Simulation summary

- Al2Se3S2 (Cm, monoclinic): PBEsol wavenumber of the lowest-lying optical phonon at the Brillouin zone centre (negative if imaginary) 110.7 cm^-1, ⟨ε∞⟩ 8.927, zero-frequency electronic refractive index (directional average) 2.988
- Al4AsSb3 (I-42m, tetragonal): PBEsol wavenumber of the lowest-lying optical phonon at the Brillouin zone centre (negative if imaginary) 67.00 cm^-1
- NaPtO6I (P312, trigonal): PBEsol wavenumber of the lowest-lying optical phonon at the Brillouin zone centre (negative if imaginary) 156.3 cm^-1, ⟨ε∞⟩ 4.728, zero-frequency electronic refractive index (directional average) 2.174, optical birefringence (extraordinary minus ordinary) -0.721
- C7H3F2N (P2_1/m, monoclinic), at 4 gigapascals: rVV10 wavenumber of the lowest-lying optical phonon at the Brillouin zone centre (negative if imaginary) 45.92 cm^-1
- VRh6In (P4/mmm, tetragonal): PBEsol wavenumber of the lowest-lying optical phonon at the Brillouin zone centre (negative if imaginary) 106.9 cm^-1
- BaCu2S2 (I4/mmm, tetragonal), uniaxial [110] strain of -0.75%: PET-MAD-S 1.6 (machine-learned potential) wavenumber of the lowest-lying optical phonon at the Brillouin zone centre (negative if imaginary) 75.70 cm^-1
- C3H5AuFAs (P21/m): r2SCAN+D3(BJ) (remark: doubtful) wavenumber of the lowest-lying optical phonon at the Brillouin zone centre (negative if imaginary) -207.3 cm^-1
- Fr3Na2AgSbP (R3m, rhombohedral): PET-MAD-S 1.6 (machine-learned potential) wavenumber of the lowest-lying optical phonon at the Brillouin zone centre (negative if imaginary) -27.52 cm^-1
- LiVRuSi (F-43m, cubic): PET-OMat-S (machine-learned potential) wavenumber of the lowest-lying optical phonon at the Brillouin zone centre (negative if imaginary) 248.8 cm^-1
- Sc2O3 (R-3c, rhombohedral): PBEsol wavenumber of the lowest-lying optical phonon at the Brillouin zone centre (negative if imaginary) 205.5 cm^-1, ⟨ε∞⟩ 4.827, zero-frequency electronic refractive index (directional average) 2.197, optical birefringence (extraordinary minus ordinary) -0.083; vs expt.: Sc2O3 (Ia-3): electronic permittivity = 4 (from n squared), refractive index = 1.99
- W5Mo4Fe (P4/mmm): SevenNet-l3i5 (machine-learned potential) wavenumber of the lowest-lying optical phonon at the Brillouin zone centre (negative if imaginary) -28.17 cm^-1
- C10H6B2F4N4 (C2/m, monoclinic), at 6 gigapascals: HSE06+D3(BJ) wavenumber of the lowest-lying optical phonon at the Brillouin zone centre (negative if imaginary) 103.2 cm^-1
- V6RuPd (Pm-3, cubic): MACE-MPA-0 (machine-learned potential) wavenumber of the lowest-lying optical phonon at the Brillouin zone centre (negative if imaginary) 101.4 cm^-1
- LaGd5IrSe2 (Amm2, orthorhombic): MACE-MPA-0 (machine-learned potential) wavenumber of the lowest-lying optical phonon at the Brillouin zone centre (negative if imaginary) 34.02 cm^-1
- Zr6RuC (P-1, triclinic): MACE-MPA-0 (machine-learned potential) wavenumber of the lowest-lying optical phonon at the Brillouin zone centre (negative if imaginary) 70.39 cm^-1
- TaVNi12In2 (I4/mmm, tetragonal): PET-OMat-S (machine-learned potential) wavenumber of the lowest-lying optical phonon at the Brillouin zone centre (negative if imaginary) 87.76 cm^-1